1. BaCaRh2Si2 [P4mm]: r²SCAN+rVV10 average imaginary part of the interband relative permittivity (800–2500 nm) 24